Within PBE+D3(BJ), the (11-20) surface of Ga2CO (P3m1) (10.0 Å film) (remark: doubtful) is found to have a density of states within about 0.2 eV of the Fermi energy of 0.095 states/eV per atom.
The (11-20) surface of Sn2GePb (P3m1) (9.2 Å film) was studied in PBEsol, where its density of states within about 0.2 eV of the Fermi energy equals 0.375 states/eV per atom.
Within PBEsol, trigonal MoNTi (P3m1, #156) is found to have a density of states within about 0.2 eV of the Fermi energy of 0.399 states/eV per atom, an average vF of 4.989 10⁵ m/s, a Voigt–Reuss–Hill shear modulus of 132.3 GPa, a polycrystalline Young's modulus (Hill) of 336.6 GPa, an elastic constant C11 of 462.5 GPa and an elastic constant C12 of 108.1 GPa.
The (001) surface plane of cubic PtSiSr (P213, #198) (12.9 Å film) was studied in WC, where its density of states within about 0.2 eV of the Fermi energy equals 0.429 states/eV per atom.
Within PBE, the (001) surface of HfTi2N3 (Immm) (18.5 Å film) is found to have a density of states within about 0.2 eV of the Fermi energy of 0.427 states/eV per atom.
Within PBE, hexagonal C2CrTa (P-6m2, #187) is found to have a density of states within about 0.2 eV of the Fermi energy of 0.678 states/eV per atom and an average vF of 3.485 10⁵ m/s.
The (10-10) surface of NiCoS2 (P-3m1) (5.8 Å film) was studied in PBEsol, where its density of states within about 0.2 eV of the Fermi energy equals 0.891 states/eV per atom.
orthorhombic AuCuIn8 (C222, #21) was studied in AM05, where its density of states within about 0.2 eV of the Fermi energy equals 0.386 states/eV per atom.